{"compound": "Bi2O2S", "space_group": "I4/mmm", "method": "GGA-PBEsol", "unit-cell parameter a [angstrom]": 3.819, "c [angstrom]": 11.91, "volumetric mass density [g/cc]": 9.216, "mean nearest-neighbour distance [angstrom]": 2.479, "shortest interatomic distance [angstrom]": 2.302}